Computed values

formula, space group, theory, DOS near EF (about ±0.2 eV) [states/eV per atom], Fermi-surface average of vF [10⁵ m/s]
TiCuAl, "I4mm, tetragonal", DFT-PBE, 0.701, 3.057